{"formula": "lithium zinc chloride (Li2ZnCl4)", "sg": "I-42m, #121", "xc": "r²SCAN+rVV10", "min ω_opt(Γ) [cm^-1]": 87, "highest optical phonon frequency for q → 0 including the nonanalytic term [cm^-1]": 427, "average frequency ω_avg of the polar lattice vibrations [cm^-1]": 186}